First-principles data

Q: What does PET-MAD-S 1.6 (machine-learned potential) give for PbCdTe2 (space group R-3m, #166)?
A: The second-order elastic constant C44 is 21.24 GPa.

Q: What does PET-OMAD-S (machine-learned potential) give for MoGaSi (space group P3212)?
A: The second-order elastic constant C44 is 101.6 GPa.

Q: What does PET-OMat-S (machine-learned potential) give for Ta2NbN3 (space group P-62c, #190)?
A: The second-order elastic constant C44 is 189.0 GPa.

Task: estimate the PET-OMat-S (machine-learned potential) result for Li2PdH4 (space group I4/mmm, #139).
Answer: second-order elastic constant C44 8.16 GPa and VRH Poisson's ratio 0.278